Computed values

Crystal	System	Method	Remark	Rice-Wang strengthening energy per solute atom (positive = strengthening, negative = embrittling), solute in its most stable site on either fracture surface [eV]
Mo (bcc) grain boundary (Σ3, twist, (110) plane) with Bi solute	area per solute atom of 0.84 nm²	GGA-PBEsol	only its sign in r2SCAN was checked against measurements	-3.64